- V5Ga (space group Cmmm): SOGGA formation energy from the elements -0.1 eV/atom
- ScInS3 (space group P21/m), on the lattice of ScInSe3: DFT (PBEsol) calculated minimum direct energy gap 1.684 eV
- ZrPtZn2 (space group Cmcm): DFT (PBEsol) near-Fermi-level density of states (DOS, window half-width ≈ 0.2 eV) 0.342 states/eV per atom, isotropic shear modulus μ (Hill approximation) 56.51 GPa, Hill-averaged Young's modulus 149.7 GPa, νH 0.325, longitudinal wave velocity of the polycrystalline aggregate 4.499 km s⁻¹, transverse elastic wave velocity in the polycrystal 2.292 km s⁻¹
- Li2NiO2 (space group Immm): DFT (PBEsol) lowest ω_opt(Γ) (< 0 if imaginary) 262.3 1/cm, direction-averaged lattice contribution to the thermal conductivity at 300 K 26.73 W m⁻¹ K⁻¹, average κL at 300 K (isotopically pure) 27.71 W m⁻¹ K⁻¹
- AgGa2SbSe2 (space group I-4m2): DFT (r2SCAN) near-Fermi-level density of states (DOS, window half-width ≈ 0.2 eV) 0.043 states/eV per atom
- CoPdCu2N (space group P4/mmm), -3% biaxial strain in the (001) plane: PET-OMat-S (machine-learned potential) strain energy Es 18.31 meV atom⁻¹, mean in-plane stress (negative in compression) -9.017 GPa
- NbW3 (space group Pm-3n): hybrid DFT (HSE06) V/N 17 Å³/atom
- Cu2CdSiS2Te2 (space group C2), +2% uniaxial strain along [001], other dimensions held: hybrid DFT (HSE06) calculated VBM–CBM gap 1.6 eV
- Ti3AgGa2 (space group P4/mmm): DFT (PBEsol) incompressibility 130 GPa
- SrNi2Si2 (space group I4/mmm), -3.6% biaxial strain in the (001) plane, other dimensions held: DFT (r2SCAN) lowest ω_opt(Γ) (< 0 if imaginary) 157.3 1/cm
- Cd5S3SeTe (space group Imm2): revPBE0+SOC V/N 28 Å³/atom
- RuCu2Al3 (space group P4/mmm): PET-OMat-S (machine-learned potential) isotropic shear modulus μ (Hill approximation) 72.46 GPa, Hill-averaged Young's modulus 185.2 GPa, elastic stiffness constant C11 212.1 GPa, elastic stiffness constant C12 110.3 GPa, elastic stiffness constant C13 102.6 GPa, elastic stiffness constant C33 196.6 GPa